When monoclinic CaMg11Zn [#12] is calculated with r2SCAN, the modulus of rigidity is 25.6 GPa, the modulus of elasticity is 62.8 GPa, the Poisson's coefficient ν is 0.23, the crystal density is 2.05 g/cc, the modulus of hydrostatic compression is 38.6 GPa and the elastic anisotropy (universal index) is 0.13.
We ran r2SCAN on cubic Y12Fe6Al [#204] and found that its modulus of rigidity is 28.4 GPa, its modulus of elasticity is 72.5 GPa, its Poisson's coefficient ν is 0.28, its crystal density is 5.03 g/cc, its modulus of hydrostatic compression is 54.1 GPa and its elastic anisotropy (universal index) is 0.05.